F/Si(100) at a coverage of 13.5 atoms/nm² (starting from the clean p(2×2) buckled-dimer surface), one impact of a neutral 15 eV Ar atom, incident along the surface normal, on a trajectory passing 0.72 Å from the F atom 1.0 Å above the top and 1.81 Å from the Si atom 0.2 Å below the top, substrate at 0 K, at the moment of maximum force on the projectile; PBEsol on r²SCAN geometries (remark: not checked against measurements; one trajectory, not a mean); potential energy referenced to the undisturbed surface and a distant projectile 5.44 eV
clean GaN(10-10) surface, one impact of a neutral 15 eV Ar atom, incident along the normal, aimed at a point 0.1 Å from the middle of the widest gap between the top atoms, on a line that passes 1.64 Å from N at the top and 1.73 Å from Ga 0.3 Å below the top, slab at 0 K, at the moment of the greatest force on the projectile; r²SCAN+rVV10 on r²SCAN geometries (remark: not checked against measurements; one trajectory, not a mean); potential energy referenced to the undisturbed surface and a distant projectile 9.80 eV
ML WSe2, one impact of a neutral 25 eV Xe atom, perpendicular impact, aimed 0.51 Å laterally from a surface Se at the very top and 1.48 Å from a W atom 1.7 Å beneath the top, 0 K slab, at the instant of greatest force on the projectile; RPBE on r²SCAN geometries (remark: not checked against measurements; one trajectory, not a mean); potential energy referenced to the undisturbed surface and a distant projectile 11.62 eV
bare W(110), one impact of a neutral 25 eV Kr atom, incident along the normal, on a line that passes 0.87 Å from W at the top and 0.84 Å from W 2.1 Å below the top, slab at 0 K, at the moment of the greatest force on the projectile; r2SCAN meta-GGA (remark: not checked against measurements; one trajectory, not a mean); potential energy referenced to the undisturbed surface and a distant projectile 15.12 eV
hydroxylated monoclinic HfO2(-111) with 2.3 terminal OH and 2.3 bridging OH per nm², after 3.1 exchanges per nm² of OH for Cl, one impact of a neutral 25 eV Ar atom, along the surface normal, aiming point 0.1 Å from the uppermost Hf atom, trajectory missing O at the top by 1.87 Å and Hf 1.0 Å below the top by 0.10 Å, 0 K slab, at the instant of maximum force on the projectile; r2SCAN meta-GGA (remark: not checked against measurements; one trajectory, not a mean); potential energy referenced to the undisturbed surface and a distant projectile 19.95 eV
α-cristobalite SiO2(101) with 2.4 –O–Si(CH₃)₃ and 2.4 OH per nm², one impact of a neutral 25 eV Ar atom, incident along the normal, aimed at a point 0.1 Å from the highest Si atom, on a line that passes 0.87 Å from H 2.2 Å above the top and 1.28 Å from C 1.2 Å above the top, slab at 0 K, at the moment of the greatest force on the projectile; r²SCAN+rVV10 on r²SCAN geometries (remark: not checked against measurements; one trajectory, not a mean); potential energy referenced to the undisturbed surface and a distant projectile 13.14 eV
(0001) surface of β-Si3N4 bearing 6.0 NH2 and 6.0 NH per nm², with 4.0 NH2 per nm² replaced by F, one impact of a neutral 50 eV Ar atom, incident along the normal, aimed at a point 0.1 Å from the highest Si atom, on a line that passes 0.54 Å from H 0.8 Å above the top and 0.95 Å from N at the top, slab at 0 K, at the moment of the greatest force on the projectile; r²SCAN+rVV10 on r²SCAN geometries (remark: not checked against measurements; one trajectory, not a mean); potential energy referenced to the undisturbed surface and a distant projectile 22.58 eV
(2×1)-reconstructed Si0.5Ge0.5(100) surface with every dimer atom capped by a single Cl, one impact of a neutral 15 eV Ar atom, normal incidence, impact parameter 0.53 Å to Cl (2.0 Å above the top) and 1.22 Å to Ge (at the top), slab at 0 K, at the instant of peak force on the projectile; r²SCAN+rVV10 on r²SCAN geometries (remark: not checked against measurements; one trajectory, not a mean); potential energy referenced to the undisturbed surface and a distant projectile 7.54 eV